Simulation summary

TiNb₃Se₂ [C2/m, #12], (001) face, slab: large by RPBE => DFT (RPBE) adsorption energy for H* -0.18 eV